With MS-B86bl, we obtain for the (100) surface of Cs2PbF2Cl2 (space group I4/mmm) (9.7 Å film) an IP of 5.2 eV.

With r2SCAN, we obtain for neutral B in an interstitial position (Bᵢ) in La₈Si₅As (space group I-4, No. 82) (calculated in a cell of 28 atoms) a max. displacement of host atoms of 0.389 Å.